First-principles data

Q: What does PBEsol give for an ultrathin sheet of AlGaSeTe?
A: The energy of mixing from Al2TeSe and Ga2TeSe as such sheets is -14.00 meV/atom.